| Crystal | System | Theory | Remark | Adiabatic electron affinity [eV] |
|---|---|---|---|---|
| gaseous ZrF4(thf) | name: tetrafluoro(tetrahydrofuran)zirconium | PBE0-D3(BJ)//ωB97X-D3(BJ) | not checked against measurements; the ion is at best metastable; a dipole-bound anion wouldn't show in this basis | -0.16 |